{"formula": "a regular C-C bond near the interface of SiO2 on the polar faces of 4H-SiC (model 4)", "case": "1.1 Å into the 4H-SiC from interface 1, the Si face, (0001), of 4H-SiC against SiO2, at a site bonded to 1 C + 3 Si", "xc": "hybrid DFT (HSE06)", "remark": "one site in one model", "shortest distance across the site, C-C (charge state -2) [Å]": 3.04}